Calculated properties

r2SCAN molecular dynamics predicts that a recoiling C atom in SiC in F-43m (bonded to 4 Si, 184-atom cell at 0 K, kicked about 3° off [110], 33° from pointing at a bonded neighbour, on a line that passes 0.2 Å from the C atom 3.1 Å ahead, one trajectory after a recoil of 24.8 eV) has a distance between the recoiling atom and its original site 23.71 fs into the recoil of 2.75 angstrom, a distance between the recoiling atom and its original site 35.97 fs into the recoil of 3.56 angstrom, a distance between the recoiling atom and its original site 54.97 fs into the recoil of 4.00 angstrom, a distance between the recoiling atom and its original site 81.02 fs into the recoil of 3.91 angstrom, a distance between the recoiling atom and its original site 121.04 fs into the recoil of 2.98 angstrom and a distance between the recoiling atom and its original site 181.61 fs into the recoil of 2.10 angstrom.
r2SCAN molecular dynamics gives a knocked-on silicon atom in Si₃N₄ (β-Si3N4 structure, bonded to 4 N, 182-atom cell at 0 K, kicked along [0.18 -0.36 0.18 -1], 49° from pointing at a bonded neighbour, on a line that passes 0.8 Å from the Si atom 4.1 Å ahead, one trajectory after a recoil of 67.5 eV) a distance between the recoiling atom and its original site 36.44 fs into the recoil of 3.73 angstrom, a distance between the recoiling atom and its original site 55.31 fs into the recoil of 3.93 angstrom, a distance between the recoiling atom and its original site 82.74 fs into the recoil of 3.95 angstrom, a distance between the recoiling atom and its original site 122.69 fs into the recoil of 3.98 angstrom, a distance between the recoiling atom and its original site 184.51 fs into the recoil of 4.03 angstrom and a distance between the recoiling atom and its original site 277.1 fs into the recoil of 4.46 angstrom.